Computed values

DFT-LDA gives TlCrVI₆(112̄0) surface (P312, no. 149) (slab thickness = 10.6 Å) a work function φ of 5.16 eV. rVV10 predicts that an atomically thin sheet of ZrTe (P4/nmm, no. 129) (N = 2 layers) has a work function φ of 3.80 eV. HSE06+D3(BJ) gives a sheet of NbWS2Se2 (C2/m) (1 layer) (remark: doubtful) a work function φ of 5.83 eV. EV93 gives an atomically thin sheet of ordered LaSe₀.₅S₀.₅Te₂ a work function φ of 4.39 eV.